First-principles data

Mg4Fe8(PO4)(SO4)7F8 (P1); r²SCAN+U; mean atomic volume: 12.1 Å^3/atom
NaCdAlS<sub>3</sub> (Cc, monoclinic); r²SCAN+rVV10; mean atomic volume: 23.6 Å^3/atom